Calculated properties

| crystal | system | theory | remark | phonon thermal conductivity at 300 K and a defect density of 1 × 10¹⁷ cm⁻³ [W/m·K] | κ_ph (T = 300 K, n_def = 1 × 10¹⁸ cm⁻³) [W/m·K] | phonon thermal conductivity at 300 K and a defect density of 1 × 10¹⁹ cm⁻³ [W/m·K] | κ_latt(300 K) at a defect concentration of 1×10²⁰ cm⁻³ [W/m·K] |
|---|---|---|---|---|---|---|---|
| ZB InP | B-on-P substitution (B_P), neutral defect with 2 unpaired electrons | PBEsol (partly with r²SCAN force constants) + T-matrix and Boltzmann transport | the same calculation in r2SCAN missed its lab check; leaves out scattering by the defect's spin or reorientation; rough, as its electronic state depends on the k-points; sensitive to a small gap between the defect's levels | 50.9 | 49.4 | 39.8 | 21.0 |